Compound & Symmetry & Functional & Energy of formation [eV/atom] \\
\hline
TaRu2In & Fm-3m & PET-OMAD-S (machine-learned potential) & -0.30 \\